Formula	Case	Functional	Remark	Result
bare W(110)	H2O adsorbed on a full inhibitor layer of hexamethyldisilazane (bound by SiMe3(NHSiMe3) → Si2C6H18N* + ½ H2; 2.0 per nm²), 1.48 nm² cell	transition-state theory on optB88-vdW//r²SCAN+rVV10	r2SCAN+rVV10 missed its lab check on layers' densities and losses; includes a rearrangement of the surface; some of the layer's molecules broke further as it was packed	Arrhenius activation energy of molecular desorption at 250 °C 0.56 eV; log10[k$_{des}$,mol (s⁻¹)] at 150 °C 10.2; log10[k$_{des}$,mol (s⁻¹)] at 250 °C 11.5; log10[k$_{des}$,mol (s⁻¹)] at 350 °C 12.3; log10[k$_{des}$,mol (s⁻¹)] at 450 °C 12.9
non-crystalline SiO$_2$ with 4.1 surface OH groups per square nanometer	bis(cyclopentadienyl)ruthenium adsorbed on a full inhibitor layer of trimethoxy(propyl)silane (bound by Si(nPr)(OMe)3 + H* → SiC5H13O2* + CH4O; 2.8 per nm²), less one molecule per cell,, 1.45 nm² cell	transition-state theory on optB88-vdW//r²SCAN+rVV10	not checked against measurements; one patch of a glass that a learned potential made; the slab has a lower form; with estimated vibrations	Arrhenius activation energy of molecular desorption at 250 °C 0.85 eV; log10[k$_{des}$,mol (s⁻¹)] at 150 °C 6.1; log10[k$_{des}$,mol (s⁻¹)] at 250 °C 8.1; log10[k$_{des}$,mol (s⁻¹)] at 350 °C 9.4
amorphous Si$_3$N$_4$ surface with 4.3 NH$_2$ nm⁻² and 4.3 NH nm⁻²	MoO2Cl2 adsorbed on a full inhibitor layer of 1,2-ethanedithiol (bound by ethanedithiol + NH2* → C2H5S2* + NH3; 3.4 per nm²), 1.16 nm² cell	transition-state theory on HSE06-D3(BJ)//r²SCAN+rVV10	not checked against measurements; one patch of a glass that a learned potential made; the reference layer relaxed to a lower form; the slab has a lower form; with estimated vibrations	Arrhenius activation energy of molecular desorption at 400 °C 0.68 eV; log10[k$_{des}$,mol (s⁻¹)] at 250 °C 11.2; log10[k$_{des}$,mol (s⁻¹)] at 400 °C 12.7
non-crystalline Al$_2$O$_3$ with 7.2 surface OH groups per square nanometer	MoCl5 adsorbed on a full inhibitor layer of acetic acid (bound by AcOH + OH* → C2H3O2* + H2O; 5.4 per nm²), less one molecule per cell,, 1.11 nm² cell	transition-state theory on rev-vdW-DF2//r²SCAN+rVV10	not checked against measurements; one patch of a glass that a learned potential made; the reference layer relaxed to a lower form; the slab has a lower form; with estimated vibrations	Arrhenius activation energy of molecular desorption at 400 °C 0.93 eV; log10[k$_{des}$,mol (s⁻¹)] at 250 °C 10.5; log10[k$_{des}$,mol (s⁻¹)] at 400 °C 12.5
Ru (0001), bare	CF3C2H4SH adsorbed, 1.01 nm² cell	transition-state theory on rev-vdW-DF2//r²SCAN+rVV10	this method missed its lab check on desorption	Arrhenius activation energy of molecular desorption at 250 °C 1.58 eV; log10[k$_{des}$,mol (s⁻¹)] at 150 °C -0.3; log10[k$_{des}$,mol (s⁻¹)] at 250 °C 3.3; log10[k$_{des}$,mol (s⁻¹)] at 350 °C 5.8; log10[k$_{des}$,mol (s⁻¹)] at 450 °C 7.5